Relaxed structures from a DFT study of interstitial H near the interface of SiO2 on GaN(1-100)

They can include metastable forms and reference structures, such as a clean host or a free molecule. Learned potentials proposed many of the starting structures, and made any amorphous part.

A periodic cell (Ga80H5N80O70Si35, charge -1), relaxed in r2SCAN:
270
Lattice="12.7344 0 0 0 10.3688 0 -0.7418 0.9081 25.2844" pbc="T T T"
N 10.908 4.647 0.392
Ga 10.93 2.663 0.519
N 4.589 4.831 0.629
Ga 1.418 8.026 0.647
N 10.893 9.857 0.607
N 1.5 10.014 0.624
Ga 1.424 2.774 0.675
N 7.726 4.59 0.688
N 1.416 4.729 0.667
Ga 10.97 7.928 0.652
Ga 7.764 8.005 0.679
Ga 4.614 2.872 0.797
Ga 4.576 8.056 0.817
N 4.648 10.008 0.829
Ga 7.757 2.678 0.927
N 7.726 9.973 0.885
Ga 12.488 5.401 1.444
Ga 12.536 0.212 1.469
Ga 9.363 5.336 1.516
N 12.53 2.163 1.557
Ga 6.192 5.414 1.642
Ga 2.983 5.467 1.594
N 9.363 7.287 1.617
N 12.573 7.35 1.618
Ga 9.393 0.183 1.671
Ga 3.012 0.273 1.695
N 9.434 2.128 1.696
N 3.005 2.224 1.685
N 2.956 7.405 1.698
N 6.187 7.357 1.689
Ga 6.183 0.254 1.823
N 6.136 2.193 1.827
N 12.517 4.766 3.341
Ga 12.522 2.804 3.39
N 2.985 4.797 3.439
N 9.362 4.755 3.404
Ga 9.368 7.954 3.446
Ga 12.546 7.992 3.431
N 12.543 9.956 3.371
Ga 2.982 2.843 3.498
Ga 9.394 2.8 3.488
N 6.167 4.789 3.49
Ga 2.961 8.013 3.513
Ga 6.179 7.987 3.519
N 9.371 9.913 3.499
N 2.986 9.971 3.507
Ga 6.168 2.84 3.597
N 6.168 9.937 3.604
Ga 1.359 5.415 4.329
Ga 10.958 5.402 4.33
Ga 1.364 0.237 4.361
Ga 7.795 0.214 4.432
Ga 10.976 0.207 4.362
N 1.368 2.193 4.373
N 7.797 2.174 4.436
N 10.976 2.164 4.401
Ga 4.562 5.432 4.395
Ga 7.787 5.408 4.376
N 1.373 7.367 4.423
N 4.562 7.377 4.432
N 7.783 7.352 4.419
N 10.967 7.352 4.391
Ga 4.56 0.238 4.451
N 4.555 2.192 4.456
Ga 1.367 2.826 6.207
Ga 10.948 2.818 6.221
N 1.369 4.782 6.189
N 4.566 4.787 6.238
N 7.769 4.775 6.225
N 10.943 4.774 6.193
Ga 1.379 8.009 6.249
Ga 7.769 8 6.249
Ga 10.961 7.997 6.226
N 1.375 9.965 6.211
N 10.957 9.952 6.215
Ga 4.561 2.834 6.267
Ga 7.778 2.821 6.256
Ga 4.557 8.01 6.266
N 4.555 9.96 6.273
N 7.769 9.953 6.266
N 2.955 2.189 7.143
Ga 2.955 5.425 7.131
Ga 6.173 5.42 7.143
Ga 9.364 5.412 7.144
Ga 12.522 5.418 7.139
Ga -0.202 10.596 7.148
Ga 9.371 10.596 7.147
N -0.21 2.183 7.152
N 6.173 2.189 7.159
N 9.366 2.184 7.178
N -0.194 7.37 7.203
N 2.961 7.378 7.203
N 6.159 7.37 7.168
N 9.372 7.363 7.156
Ga 2.954 10.603 7.154
Ga 6.162 10.6 7.153
Ga -0.226 2.83 8.975
Ga 2.956 2.832 8.963
Ga 6.166 2.835 8.986
Ga 9.344 2.828 9.014
N -0.223 4.787 8.987
N 2.95 4.79 8.968
N 6.168 4.788 8.988
N 9.352 4.778 8.992
Ga 6.144 8.011 9.003
Ga 9.37 8.01 8.982
N -0.206 9.96 8.985
N 2.954 9.966 8.987
N 6.146 9.962 8.98
N 9.352 9.966 8.983
Ga -0.18 8.011 9.052
Ga 2.956 8.02 9.055
N 1.365 2.174 9.862
N 4.562 2.182 9.861
N 7.741 2.207 9.948
N 10.932 2.196 9.941
Ga 4.554 5.438 9.87
Ga 7.767 5.402 9.929
Ga 10.928 5.407 9.947
Ga 1.366 5.45 9.906
N 7.764 7.355 9.86
N 10.952 7.362 9.947
Ga 1.377 10.578 9.931
Ga 4.549 10.59 9.902
Ga 7.738 10.62 9.869
Ga 10.944 10.605 9.903
N 4.55 7.388 9.981
N 1.4 7.395 10.077
Ga 1.361 2.868 11.642
Ga 7.765 8.032 11.645
Ga 4.538 2.846 11.659
N 1.35 4.831 11.718
N 4.549 4.804 11.674
N 4.523 9.958 11.723
N 7.715 9.978 11.67
N 10.94 9.951 11.717
Ga 7.705 2.833 11.81
Ga 10.933 2.846 11.78
N 7.776 4.774 11.79
N 10.898 4.793 11.8
Ga 4.564 8.023 11.849
Ga 10.95 8.002 11.767
N 1.378 9.932 11.755
Ga 1.406 8.011 12.014
N 2.937 2.227 12.52
N -0.178 2.147 12.626
N 9.327 2.146 12.643
Ga 6.137 5.379 12.647
N 6.241 7.335 12.613
N 9.314 7.42 12.646
Ga 9.319 10.581 12.591
N 6.077 2.142 12.711
Ga 2.973 5.417 12.657
Ga -0.212 10.55 12.686
Ga 6.126 10.549 12.66
Ga 2.952 10.615 12.717
Ga -0.224 5.366 12.754
Ga 9.331 5.438 12.807
N -0.251 7.322 12.897
N 3.089 7.371 13.114
H 9.354 2.419 13.628
Si 2.877 2.863 14.165
O 5.964 4.412 14.174
O 2.865 4.45 14.156
O 6.085 9.545 14.185
O 9.16 9.772 14.186
H 2.879 10.279 14.192
Si 0.012 2.757 14.269
Si 5.743 2.837 14.32
O -0.21 4.34 14.258
Si 6.363 7.973 14.261
Si 9.214 8.176 14.257
O -0.241 9.621 14.257
Si 12.148 8.079 14.503
O 9.424 5.034 14.578
O 1.492 2.302 14.792
O 4.259 2.353 14.816
Si 3.614 7.491 14.912
O 7.821 7.603 14.888
O 10.605 7.746 14.933
O 5.196 7.098 14.957
O 11.63 1.923 15.083
O 6.667 2.148 15.41
O 0.19 7.395 15.728
O 3.645 8.931 15.699
O 2.849 6.444 15.869
Si 9.307 4.727 16.159
O 7.836 4.165 16.497
Si 11.307 2.293 16.629
O 10.326 3.547 16.583
Si 7.243 2.713 16.812
O 8.26 1.533 17.123
O 9.546 5.912 17.221
O -0.042 2.745 17.31
Si 3.842 9.201 17.311
O 10.725 1.024 17.44
Si 0.078 7.618 17.351
Si 2.756 6.435 17.505
O 0.386 9.192 17.541
O 2.738 10.324 17.686
O 1.207 6.608 17.934
O 6.238 2.929 18.038
O 3.589 7.739 17.984
O 5.232 9.683 18.003
O 11.428 7.332 18.083
Si 9.311 1.113 18.246
O 3.383 5.12 18.196
Si 1.373 10.008 18.513
Si 10.056 6.641 18.573
Si 0.361 2.526 18.864
O 8.808 10.134 18.882
O 0.744 0.983 19.098
O 1.611 3.46 19.123
O 8.882 7.623 19.056
O 9.401 2.311 19.323
O 4.134 2.844 19.418
Si 3.06 4.036 19.371
Si 5.721 2.578 19.522
Si 5.563 9.869 19.616
O 1.755 9.012 19.7
O 11.906 2.973 19.832
O 6 1.038 19.874
O 10.399 5.734 19.889
Si 8.452 8.936 19.902
H 11.097 9.629 20.048
O 6.816 8.941 20.056
Si 10.514 2.48 20.504
O 4.222 9.603 20.51
O 6.421 3.478 20.684
O 3.061 4.683 20.842
O 3.274 7.239 20.877
Si 2.849 8.783 20.85
O 8.104 5.51 21.101
O 5.421 5.828 21.236
O 10.703 1.139 21.293
Si 9.707 5.232 21.27
O 9.206 9.089 21.321
O 9.965 3.66 21.448
Si 6.685 4.848 21.504
Si 3.826 5.904 21.531
Si 10.742 9.829 21.513
O 12.066 8.823 21.903
O 2.049 9.115 22.194
O 10.331 5.859 22.659
Si 0.553 9.206 22.858
O 6.759 4.686 23.127
O 3.441 5.826 23.114
O 10.533 10.216 23.238
O 0.311 10.805 23.178
O 2.657 0.876 23.844
O 8.239 11.029 23.8
O 5.454 11.069 23.882
O 8.287 6.632 23.984
Si 9.897 6.469 24.094
O 5.638 6.786 24.114
Si 9.832 0.922 24.15
Si 6.924 5.844 24.237
O 0.633 8.351 24.235
Si 1.118 1.25 24.267
O 10.175 2.506 24.309
O 0.824 2.82 24.368
Si 4.047 6.627 24.367
O 10.534 7.867 24.438
Si 6.904 1.162 24.517
Si 4.057 1.293 24.494
O 4.098 2.891 24.54
O 3.523 8.117 24.53
H 7.03 8.71 24.458
O 6.969 2.74 24.642
H 0.71 5.994 24.99

A periodic cell (Ga80H5N80O70Si35, charge +1), relaxed in r2SCAN:
270
Lattice="12.7344 0 0 0 10.3688 0 -0.7418 0.9081 25.2844" pbc="T T T"
N 10.899 4.702 0.422
Ga 10.91 2.726 0.603
N 4.577 4.837 0.633
Ga 1.397 8.034 0.622
N 10.855 9.885 0.644
N 1.467 10.022 0.603
Ga 1.409 2.786 0.688
N 7.718 4.605 0.704
N 1.401 4.74 0.675
Ga 10.935 7.93 0.659
Ga 7.743 8.012 0.701
Ga 4.597 2.876 0.808
Ga 4.554 8.058 0.818
N 4.625 10.01 0.833
N 7.701 9.982 0.907
Ga 7.737 2.692 0.955
Ga 12.525 0.231 1.502
Ga 12.489 5.416 1.482
N 12.516 2.181 1.577
Ga 9.342 5.358 1.558
Ga 2.972 5.471 1.606
N 9.347 7.306 1.634
N 12.55 7.369 1.594
Ga 9.35 0.204 1.731
Ga 2.989 0.276 1.701
N 9.411 2.149 1.732
N 2.985 2.226 1.688
Ga 6.174 5.42 1.664
N 2.924 7.413 1.682
N 6.165 7.364 1.692
Ga 6.151 0.261 1.845
N 6.115 2.2 1.838
Ga 12.517 2.814 3.421
N 2.977 4.801 3.444
N 9.353 4.766 3.427
N 12.511 4.777 3.357
Ga 12.535 7.999 3.432
N 12.532 9.963 3.379
Ga 2.972 2.846 3.509
Ga 9.378 2.813 3.529
N 6.158 4.793 3.503
Ga 2.946 8.017 3.512
Ga 6.164 7.991 3.532
Ga 9.356 7.962 3.474
N 9.357 9.92 3.531
N 2.971 9.973 3.507
Ga 6.154 2.844 3.615
N 6.154 9.94 3.617
Ga 1.357 5.42 4.348
Ga 1.357 0.24 4.377
Ga 10.969 0.214 4.386
N 1.361 2.196 4.386
N 10.968 2.171 4.418
Ga 4.552 5.434 4.41
Ga 7.774 5.413 4.399
Ga 10.952 5.41 4.354
N 1.359 7.371 4.422
N 4.545 7.379 4.434
N 7.769 7.357 4.43
N 10.962 7.359 4.398
Ga 4.545 0.239 4.465
Ga 7.775 0.219 4.46
N 4.542 2.193 4.465
N 7.78 2.178 4.454
Ga 1.369 2.826 6.223
Ga 10.948 2.82 6.242
N 1.371 4.782 6.202
N 7.769 4.775 6.242
N 10.944 4.776 6.209
Ga 10.961 7.998 6.24
N 1.373 9.964 6.221
N 10.957 9.952 6.23
Ga 4.559 2.832 6.279
Ga 7.773 2.821 6.277
N 4.565 4.786 6.25
Ga 1.376 8.008 6.258
Ga 4.552 8.008 6.275
Ga 7.764 8 6.266
N 4.551 9.958 6.283
N 7.765 9.951 6.285
Ga 2.957 5.423 7.147
N -0.208 2.182 7.164
N 2.956 2.185 7.154
N 6.169 2.185 7.172
N 9.364 2.181 7.19
Ga -0.21 5.417 7.154
Ga 6.172 5.417 7.16
Ga 9.364 5.41 7.16
N -0.193 7.368 7.215
N 2.957 7.375 7.213
N 6.154 7.367 7.179
N 9.372 7.362 7.167
Ga -0.201 10.595 7.162
Ga 2.953 10.6 7.167
Ga 6.157 10.597 7.169
Ga 9.369 10.594 7.162
Ga -0.216 2.827 8.985
Ga 2.969 2.828 8.97
Ga 6.174 2.829 8.997
Ga 9.351 2.823 9.024
N -0.211 4.783 9.003
N 2.962 4.785 8.986
N 6.179 4.782 9.005
N 9.363 4.773 9.008
Ga 6.15 8.005 9.013
Ga 9.377 8.005 8.993
N -0.199 9.956 8.999
N 2.962 9.96 9.001
N 6.152 9.954 8.996
N 9.359 9.96 8.997
Ga -0.174 8.008 9.062
Ga 2.963 8.015 9.064
N 1.378 2.169 9.868
N 4.572 2.174 9.873
Ga 1.378 5.447 9.917
Ga 4.568 5.43 9.885
Ga 7.778 5.395 9.943
N 7.772 7.346 9.874
Ga 1.385 10.572 9.938
Ga 4.557 10.583 9.914
Ga 7.745 10.61 9.882
Ga 10.95 10.599 9.91
N 7.75 2.198 9.96
N 10.942 2.19 9.95
Ga 10.939 5.403 9.956
N 4.556 7.38 9.993
N 10.96 7.356 9.964
N 1.406 7.391 10.094
Ga 1.395 2.868 11.634
Ga 4.563 2.837 11.664
N 1.37 4.83 11.738
N 4.573 4.794 11.696
Ga 7.779 8.017 11.655
N 4.535 9.95 11.741
N 10.95 9.944 11.731
N 7.73 9.963 11.687
Ga 7.725 2.82 11.814
Ga 10.947 2.842 11.777
N 7.801 4.763 11.814
N 10.921 4.79 11.819
Ga 10.96 7.996 11.778
N 1.391 9.928 11.769
Ga 4.583 8.015 11.85
Ga 1.422 8.008 12.017
N 2.962 2.228 12.534
N -0.152 2.142 12.617
N 6.256 7.319 12.629
Ga 9.329 10.57 12.603
N 6.1 2.125 12.724
N 9.349 2.136 12.654
Ga 2.996 5.41 12.667
Ga 6.159 5.362 12.666
N 9.329 7.403 12.671
Ga -0.199 10.54 12.68
Ga 6.141 10.53 12.672
Ga 2.966 10.611 12.726
Ga -0.205 5.37 12.762
Ga 9.357 5.421 12.822
N -0.234 7.328 12.938
N 3.106 7.369 13.121
H 9.367 2.42 13.635
Si 0.076 2.763 14.223
Si 2.921 2.867 14.172
O 6.034 4.387 14.205
O 2.911 4.455 14.182
O 6.111 9.526 14.206
O 9.18 9.764 14.211
H 2.863 10.291 14.204
Si 5.779 2.816 14.325
O -0.179 4.338 14.278
Si 6.375 7.951 14.271
Si 9.22 8.165 14.269
O -0.275 9.65 14.287
Si 12.14 8.099 14.521
O 9.533 4.978 14.61
O 1.53 2.307 14.801
O 4.295 2.348 14.838
Si 3.631 7.496 14.891
O 7.835 7.581 14.912
O 5.205 7.074 14.971
O 10.606 7.739 14.973
O 11.701 1.93 15.085
O 6.697 2.094 15.419
O 3.699 8.944 15.677
O 0.169 7.503 15.814
O 2.814 6.499 15.871
Si 9.377 4.687 16.176
O 7.923 4.094 16.507
Si 11.468 2.368 16.591
O 10.382 3.49 16.702
Si 7.328 2.639 16.785
O 8.412 1.456 17.021
O 0.094 2.706 17.333
O 9.635 5.842 17.269
Si 3.883 9.216 17.276
O 10.885 0.952 17.419
Si 0.044 7.686 17.421
Si 2.769 6.499 17.501
H 11.499 10.539 17.496
O 2.706 10.292 17.613
O 0.196 9.323 17.68
O 1.239 6.757 17.987
O 3.663 7.764 17.977
O 5.24 9.747 18.013
O 6.432 2.798 18.091
Si 9.339 1.036 18.218
O 3.372 5.169 18.179
O 11.431 7.339 18.216
Si 1.407 10.031 18.529
Si 10.101 6.523 18.653
O 9.078 9.964 18.771
Si 0.471 2.556 18.908
O 0.84 1.015 19.165
O 4.179 2.836 19.233
O 1.653 3.54 19.209
O 8.896 7.475 19.153
O 9.459 2.221 19.278
Si 3.147 4.062 19.344
Si 5.743 2.56 19.522
Si 5.589 9.874 19.623
O 1.802 8.994 19.664
O 11.938 2.967 19.788
Si 8.533 8.87 19.851
O 5.99 1.033 19.956
O 10.444 5.59 19.951
O 6.926 9.011 20.006
Si 10.595 2.385 20.45
O 4.28 9.518 20.522
O 6.349 3.491 20.7
O 3.274 4.615 20.841
O 3.246 7.178 20.849
Si 2.882 8.732 20.828
O 10.888 0.88 20.913
O 8.169 5.347 21.158
O 5.513 5.923 21.238
O 9.407 9.095 21.206
Si 9.76 5.078 21.348
O 10.039 3.475 21.482
Si 6.683 4.834 21.543
Si 3.91 5.904 21.537
O 12.045 8.97 21.779
Si 10.706 9.896 21.801
O 2.041 9.106 22.138
O 10.364 5.747 22.719
Si 0.571 9.269 22.806
O 3.487 5.827 23.103
O 0.319 10.86 23.113
O 6.68 4.677 23.159
O 10.524 10.448 23.292
O 2.633 0.877 23.843
O 8.212 11.047 23.823
O 8.275 6.576 23.931
O 5.431 11.075 23.89
Si 9.88 6.458 24.116
O 5.637 6.821 24.14
O 0.538 8.412 24.167
Si 9.742 1.041 24.295
Si 1.1 1.276 24.266
Si 6.898 5.843 24.26
O 10.093 2.605 24.364
O 0.787 2.84 24.366
Si 4.044 6.634 24.381
O 10.425 7.931 24.36
Si 4.031 1.298 24.506
O 4.07 2.895 24.545
O 3.483 8.116 24.524
H 7.065 8.719 24.477
Si 6.862 1.173 24.552
O 6.959 2.747 24.667
H 0.691 5.992 24.995

A periodic cell (Ga80H5N80O70Si35, net moment 1 μB), relaxed in r2SCAN:
270
Lattice="12.7344 0 0 0 10.3688 0 -0.7418 0.9081 25.2844" pbc="T T T"
N 10.889 4.687 0.397
Ga 10.908 2.716 0.587
N 4.575 4.833 0.629
Ga 10.935 7.921 0.638
Ga 1.396 8.043 0.606
N 10.849 9.881 0.646
N 1.465 10.035 0.592
Ga 1.407 2.794 0.693
N 7.707 4.606 0.678
N 1.399 4.745 0.665
Ga 7.737 8.007 0.69
Ga 4.596 2.876 0.809
Ga 4.552 8.051 0.797
N 4.625 10.009 0.818
Ga 7.734 2.693 0.947
N 7.699 9.977 0.894
Ga 12.523 0.232 1.502
Ga 9.336 5.354 1.542
Ga 12.484 5.416 1.468
N 12.512 2.182 1.569
Ga 2.968 5.476 1.601
N 9.344 7.303 1.611
N 12.55 7.371 1.574
Ga 9.346 0.203 1.729
Ga 2.99 0.277 1.696
N 9.409 2.148 1.719
N 2.985 2.227 1.683
Ga 6.17 5.42 1.657
N 2.923 7.419 1.666
N 6.16 7.363 1.679
Ga 6.15 0.258 1.839
N 6.116 2.198 1.833
N 12.511 4.781 3.342
Ga 12.516 2.819 3.416
N 2.978 4.805 3.434
N 9.354 4.767 3.409
Ga 12.536 8.001 3.421
N 12.535 9.965 3.372
Ga 2.974 2.85 3.508
Ga 9.38 2.815 3.521
N 6.16 4.795 3.491
Ga 2.948 8.021 3.503
Ga 6.164 7.993 3.524
Ga 9.357 7.963 3.46
N 9.357 9.921 3.526
N 2.974 9.977 3.5
Ga 6.157 2.846 3.611
N 6.156 9.942 3.61
Ga 1.357 5.424 4.342
Ga 10.953 5.414 4.344
Ga 1.359 0.245 4.375
Ga 10.971 0.217 4.383
N 1.362 2.201 4.379
N 7.784 2.181 4.448
N 10.969 2.174 4.411
Ga 4.554 5.438 4.404
Ga 7.777 5.417 4.391
N 1.361 7.376 4.41
N 4.547 7.384 4.424
N 7.771 7.361 4.417
N 10.962 7.363 4.383
Ga 4.548 0.243 4.463
Ga 7.778 0.222 4.459
N 4.545 2.197 4.459
Ga 1.373 2.833 6.22
Ga 10.953 2.827 6.238
N 1.374 4.788 6.195
N 4.57 4.793 6.241
N 7.774 4.783 6.233
N 10.949 4.783 6.199
Ga 10.965 8.006 6.231
N 1.379 9.971 6.218
N 10.962 9.96 6.227
Ga 4.565 2.84 6.276
Ga 7.78 2.83 6.273
Ga 1.38 8.015 6.251
Ga 4.558 8.015 6.269
Ga 7.77 8.008 6.258
N 4.561 9.966 6.282
N 7.772 9.959 6.283
N 2.962 2.193 7.15
Ga -0.206 5.426 7.149
Ga 2.961 5.432 7.14
Ga 6.176 5.428 7.149
N -0.203 2.19 7.163
N 6.176 2.194 7.17
N 9.37 2.192 7.19
Ga 9.37 5.421 7.152
N -0.191 7.377 7.205
N 2.964 7.384 7.205
N 6.162 7.378 7.173
N 9.377 7.373 7.162
Ga -0.195 10.604 7.162
Ga 2.96 10.607 7.166
Ga 6.166 10.607 7.172
Ga 9.376 10.605 7.164
Ga -0.206 2.838 8.986
Ga 2.979 2.839 8.966
Ga 6.184 2.845 8.994
Ga 9.362 2.84 9.023
N -0.208 4.794 9.002
N 2.969 4.796 8.981
N 6.185 4.797 8.995
N 9.37 4.79 9.004
Ga 6.159 8.021 9.009
Ga 9.386 8.022 8.989
N -0.191 9.968 9.004
N 2.974 9.971 9.002
N 6.169 9.972 9.005
N 9.371 9.976 9.005
Ga -0.166 8.018 9.055
Ga 2.972 8.025 9.06
N 1.39 2.178 9.868
N 4.584 2.189 9.876
Ga 4.574 5.448 9.874
Ga 7.781 5.417 9.927
Ga 1.384 5.459 9.912
N 7.782 7.371 9.878
Ga 1.396 10.582 9.94
Ga 4.567 10.599 9.913
Ga 7.762 10.632 9.893
Ga 10.962 10.617 9.919
N 7.761 2.218 9.964
N 10.951 2.208 9.959
Ga 10.944 5.42 9.956
N 4.569 7.397 9.993
N 10.967 7.374 9.965
N 1.415 7.402 10.088
Ga 1.413 2.878 11.632
Ga 4.578 2.86 11.664
N 1.375 4.838 11.736
N 4.584 4.816 11.687
Ga 7.791 8.054 11.654
N 4.554 9.972 11.746
N 7.757 9.999 11.717
Ga 7.741 2.855 11.808
Ga 10.966 2.863 11.785
N 7.8 4.799 11.796
N 10.915 4.814 11.832
Ga 10.98 8.023 11.774
N 1.408 9.939 11.777
N 10.966 9.972 11.751
Ga 4.593 8.034 11.851
Ga 1.44 8.014 12.009
N 2.98 2.24 12.544
N -0.123 2.157 12.626
N 6.277 7.362 12.643
Ga 9.354 10.606 12.631
N 6.123 2.161 12.738
N 9.362 2.171 12.67
Ga 3.005 5.429 12.653
Ga 6.165 5.403 12.652
N 9.343 7.467 12.684
Ga -0.174 10.547 12.702
Ga 2.983 10.624 12.731
Ga 6.15 10.567 12.673
Ga -0.196 5.38 12.758
Ga 9.338 5.473 12.799
N -0.225 7.333 12.927
N 3.135 7.375 13.139
H 9.368 2.484 13.643
Si 0.101 2.784 14.232
Si 2.944 2.884 14.178
O 6.018 4.446 14.198
O 2.921 4.47 14.166
O 6.133 9.584 14.223
H 2.896 10.319 14.214
Si 5.8 2.87 14.322
O -0.206 4.35 14.287
Si 6.399 8.007 14.28
Si 9.26 8.208 14.287
O -0.242 9.629 14.306
O 9.29 9.831 14.296
Si 12.178 8.072 14.521
O 9.274 5.091 14.6
O 1.552 2.349 14.836
O 4.325 2.38 14.848
Si 3.66 7.479 14.895
O 7.862 7.679 14.938
O 5.251 7.122 15
O 10.633 7.749 14.992
O 11.742 1.905 15.058
O 6.754 2.238 15.45
O 3.666 8.922 15.691
O 0.204 7.377 15.765
O 2.898 6.438 15.871
Si 9.214 4.745 16.153
H 10.144 10.659 16.161
O 10.118 3.409 16.401
Si 11.225 2.312 16.495
O 7.772 4.269 16.706
O 10.396 0.852 16.935
Si 7.088 2.835 16.906
O 9.712 5.815 17.248
Si 3.911 9.168 17.283
Si 0.133 7.579 17.379
O 7.961 1.599 17.474
O -0.36 2.6 17.526
Si 2.832 6.42 17.496
O 0.406 9.171 17.58
O 2.815 10.301 17.69
O 1.282 6.587 17.95
O 5.96 3.054 18.021
O 3.662 7.722 17.988
O 5.316 9.637 17.968
Si 9.236 1.089 18.215
O 3.472 5.112 18.199
O 11.511 7.297 18.198
Si 1.462 9.956 18.506
Si 10.147 6.54 18.617
Si 0.421 2.46 18.939
O 1.665 3.426 18.851
O 9.063 10.057 18.878
O 9.918 2.26 19.043
O 0.814 0.919 19.119
O 8.951 7.537 19.065
Si 3.033 4.063 19.361
Si 5.652 2.592 19.543
Si 5.626 9.872 19.567
O 4.073 2.867 19.654
O 1.846 8.943 19.675
O 6.036 1.05 19.769
O 10.422 5.611 19.933
Si 8.55 8.871 19.864
O 6.939 9.003 20.028
O -0.539 2.913 20.145
Si 10.711 2.387 20.479
O 4.303 9.616 20.48
O 6.505 3.379 20.679
O 2.832 4.792 20.782
Si 2.933 8.797 20.849
O 10.762 0.877 20.983
O 3.399 7.285 20.983
O 8.109 5.394 21.11
O 5.344 5.631 21.184
O 9.419 9.017 21.232
Si 9.7 5.086 21.302
O 9.944 3.472 21.375
Si 6.667 4.754 21.52
Si 3.771 5.852 21.548
O 12.066 8.998 21.761
Si 10.689 9.864 21.83
O 2.064 9.209 22.13
O 10.312 5.715 22.689
Si 0.585 9.32 22.789
O 6.721 4.649 23.134
O 3.407 5.758 23.128
O 0.304 10.906 23.102
O 10.523 10.38 23.337
O 2.628 0.904 23.837
O 8.212 11.041 23.81
O 8.258 6.592 23.916
O 5.429 11.082 23.874
Si 9.862 6.44 24.096
O 5.606 6.765 24.058
O 0.555 8.45 24.14
Si 6.892 5.829 24.233
Si 9.742 1.023 24.297
Si 1.095 1.303 24.263
O 10.105 2.586 24.342
O 10.435 7.902 24.342
O 0.788 2.867 24.361
Si 4.021 6.602 24.364
Si 6.863 1.17 24.543
Si 4.032 1.307 24.501
O 4.083 2.903 24.54
O 3.486 8.095 24.503
H 7.01 8.704 24.465
O 6.965 2.743 24.66
H 0.693 5.986 24.982
